Simulation summary

Pb₃Ti₂SnO₉ in #8
functional: SCAN
remark: doubtful
me*: 1.50 m0

ZrTi2O6 in C222
functional: SevenNet-0 (machine-learned potential)
heat of formation: -3.06 eV/atom